{"formula": "Pd6SrP2", "sg": "Pa-3, no. 205", "xc": "r2SCAN", "formation energy [eV/atom]": -0.74}